Simulation summary

SrCdBi2 (space group I4/mmm) by r2SCAN+rVV10 → K<sub>0</sub> 38 GPa